DFT results

According to DFT-r2SCAN, Tb₂FeCo₃(022̄1) (R3̄m) has a surface energy σ of 1.7 J m-2.